DFT results

Task: estimate the r²SCAN+rVV10 result for Ba2SrIr (Immm) (remark: metallic, and in good metals electrons carry most of the heat).
Answer: bulk over shear modulus 1.62, longitudinal sound speed 2.34 km/s, transverse sound speed 1.36 km/s, mean sound speed 1.51 km/s, Debye temperature 126 K and minimum lattice thermal conductivity 0.22 W/(m K)

Task: estimate the DFT (r2SCAN) result for MnAu3Al2 (No. 65).
Answer: field gradient Vzz (Mn) 0.99 ×10²¹ V/m², field gradient's asymmetry (Mn) 0.38, quadrupole coupling size (Mn) 7.93 MHz and highest NQR line (Mn) 2.31 MHz

Q: What does DFT (r2SCAN) give for La2Ir2Zn3 (No. 12)?
A: The interband ε2 (0.5 eV) is 49, the interband ε2 (0.75 eV) is 39, the interband ε2 (1 eV) is 36, the interband ε2 (1.25 eV) is 30, the interband ε2 (1.5 eV) is 22 and the interband ε2 (2 eV) is 18.

Task: estimate the DFT (r2SCAN) result for Ca8PdPt5 (No. 82).
Answer: mean Bader charge (Ca) 1.34 e, mean Bader charge (Pd) -1.56 e and mean Bader charge (Pt) -1.83 e